Simulation summary

* BaZn₂Sb₂ (Pnma, #62): r2SCAN+rVV10 B/G 1.91, compressional wave velocity 3.62 km s⁻¹, transverse elastic wave velocity vt 2.01 km s⁻¹, average speed of sound 2.24 km s⁻¹, TD 221 K, κph,min 0.47 W m⁻¹ K⁻¹